Calculated properties

Q: What does CCSD(T)//ωB97X-D3(BJ) give for cleavage of the WO(OH)–OH bond in gas-phase WO(OH)2 (remark: not checked against measurements)?
A: The BDE at 0 K is 5.31 eV.